Simulation summary

hexagonal Ru in P6_3/mmc, substitutional Ti by r²SCAN (remark: not checked against measurements) => solution energy (against bulk Ti) -1.18 eV
orthorhombic YPtGe in Pnma, r2SCAN structure, axes b < a < c by GGA-PBEsol => ballistic conductance per area (across the (111) plane) 0.480 ×10¹⁵ S/m²
bixbyite In2O3 in Ia-3, Ga on In's site next to interstitial O, charge +2, on the In site with 6 O at 2.13 to 2.23 Å, atom: In with 6 O at 2.10 to 2.59 Å, 3.5 Å from the defect by PBEsol ΔSCF on r2SCAN geometries (remark: such values missed their lab check, which had only other elements) => core-level In 3d binding-energy shift (relative to the same site in the perfect crystal) 0.91 eV, core-level In 3d binding-energy shift (relative to the mean over In's sites in the perfect crystal) 0.92 eV
Σ25 (430)[001] symmetric tilt grain boundary in diamond-cubic Si by GGA-PBEsol (remark: from thin grains and few k-points, so it can be tenths of an eV off; may depend on the cell's size) => computed band gap 0.43 eV